LuGe2TaO8 (space group I-4), on the lattice of ScGe2TaO8 / HSE06 / theoretical smallest direct gap: 5.353 eV